| compound | space group | case | theory | remark | result | measured |
|---|---|---|---|---|---|---|
| HgBeSe2 | Pna21 | Ni on Hg's site | HSE06 | - | acceptor ionization energy (0/−1) 1.51 eV; (0/−1) charge transition level below the CBM 0.40 eV | - |
| Nb3SeI3Br3Cl | P3m1 | - | r²SCAN+rVV10 | - | NN Nb–Se separation 2.51 Å; NN Nb–Br separation 2.57 Å; NN Nb–Cl separation 2.81 Å; NN Nb–I separation 2.87 Å | - |
| Ti3Pt4Bi2Sb2 | I-42m | (110) surface plane, top layer Pt, then Ti2Bi2, from the bulk band edges | r2SCAN | - | electron affinity 3.69 eV | - |
| Sr3V2O3S4 | P63 | (12-30) surface plane, top layer Sr (out of Sr2O), then O, S, O (out of OS), S (out of OS), VS, SrO (out of Sr2O) and S, from the bulk band edges | r2SCAN | - | E_vac − E_VBM 3.43 eV | - |
| BaLaAuTeSe2 | Cmcm | Zr on La's site | r²SCAN+rVV10 with HSE06 band edges | further charges may be stable | ZPL (h⁺ capture at q = 0) 1.13 eV; Franck–Condon relaxation energy on hole trapping by the 0 charge state 0.28 eV; mean phonon energy of the q → q + 1 hole-capture transition with q = 0 18 meV; S (Huang–Rhys, lower bound) for h⁺ capture at q = 0 16.0; classical barrier for nonradiative hole capture in charge state 0 0.64 eV; PL band maximum ħω_max for radiative capture of a VBM hole in charge state 0 0.85 eV | - |
| δ′-LiAl3 | - | (110) surface plane, top layer a half layer of LiAl, then 2 Al | r2SCAN | - | surface energy σ 0.94 J m⁻² | - |
| LiCaYBr6 | P-31c | Li on Ca's site | r²SCAN+rVV10 with HSE06 band edges | further charges may be stable | unpaired-spin count for q = 0 1; unpaired-spin count for q = -1 0.00 | - |
| UCuGa | P63/mmc | (10-10) surface, ending in CuGa over 2 U | r2SCAN | - | mean in-plane tensile surface stress 1.6 N/m | - |
| beta-Ga2O3 | C2/m | In(Ga)–F(O) center | HSE06 | shallow levels aren't counted | lowest-energy charge state throughout the bandgap 1 e | - |
| K3NbSe4 | Pnma | Br(Se) center, site 8d at 0.17 0.57 0.95 | HSE06 | further charges may be stable | (+1/0) charge transition level above the VBM 1.74 eV; donor ionization energy (+1/0) 0.92 eV | - |
| 2H-ZnSe | - | Al(Zn) center | r²SCAN with HSE06 band edges | - | (+1/0) charge transition level above the VBM 2.43 eV; donor ionization energy (+1/0) 0.02 eV | ZnSe (F-43m): defect level below the conduction band = 26.3 meV (for Al, donor), defect level below the conduction band = 25.7 meV, or 0.0257 eV (for Al, donor, Zn site) |
| Na3SbO3 | I-43m | Mg(Na) center, in the growth that favours it most | r²SCAN with HSE06 band edges | further charges may be stable | ΔH_f (E_F = E_VBM + E_g/2) 1.16 eV | - |
| CaAuZnSi2 | I-4m2 | (101) surface plane, top layer a half layer of Ca, then Au and, on the other side, top layer a half layer of Ca, then Zn | r2SCAN | - | surface energy γ̄ (mean of top and bottom surfaces) 1.02 J m⁻²; mean tensile surface stress averaged over in-plane directions 0.7 N/m | - |
| SrIn2S4 | Fddd | In vacancy, site 32h at 0.09 0 0.95 | r²SCAN+rVV10 with HSE06 band edges | further charges may be stable | FWHM at 300 K of the luminescence from electron capture by a centre of charge -2 0.39 eV | - |
| beta-CaB4O7 | - | Cl(O) center, site 2a at 0 0.78 0.6, in the growth that favours it most | r²SCAN with HSE06 band edges | further charges may be stable | ΔH_f (E_F = E_VBM + E_g/2) 3.96 eV | - |
| AgGa3As2Se2 | P-4m2 | Sr(Ag) center, in the growth that favours it most | r²SCAN with HSE06 band edges | - | formation energy (charge +1, Fermi level at VBM) 0.93 eV; formation energy (charge 0, Fermi level at VBM) 1.87 eV; formation energy (charge -1, Fermi level at VBM) 3.37 eV | - |